{"compound": "interstitial O near a-SiO2 on a-InGaZnO4, model 2", "system": "d = 1.1 Å from interface 2 into a-SiO2, first shell: 1 In / 1 O (charge +1), 3 In (charge -2)", "method": "HISS", "remark": "one site in one model; includes a wider rearrangement of the stack; the defect moves or rebonds away from this site; the same calculation in HSE06 missed its lab check", "Et − Ev (0/-2), a-InGaZnO4 [eV]": 2.12}